Simulation summary

[DFT (PBEsol)] PdFe [Pm-3m], at the lattice parameters of CoFe (remark: without LO-TO splitting): top optical phonon = 282 cm⁻¹
[hybrid DFT (HSE06)] SrBi2SnO6 [R3]: volume = 16 Å³ per atom
[HSE06@PBE] mercurous sulfate (Hg2SO4) [P2/c], -1.6% uniaxial deformation along [010]: calculated band gap = 3.0 eV
[EV93] NiCo5Ge3 [P63/mcm]: net moment = 0.3 μB per atom
[GW (G₀W₀@r2SCAN)] α-nickel molybdate, (001) in-plane biaxial strain of +2.4%: calculated band gap = 4.4 eV [experiment: unstrained NiMoO4 (C2/m): band gap = 2.0 eV]
[DFT (r2SCAN)] Sc4NiPt2Pd [R-3m]: volume = 17 Å³ per atom
[HSE06+D3] HfZr2S5Te [P1], (001) in-plane biaxial strain of +1%: volume = 25 Å³ per atom
[DFT (r2SCAN)] Ti2GaN [P63/mmc], -0.8% uniaxial strain along [1-100]: density of states within about 0.2 eV of the Fermi level = 0.396 states/eV per atom, energy relative to the unstrained cell = 0.746 meV/atom, uniaxial stress, positive in tension = -2.370 GPa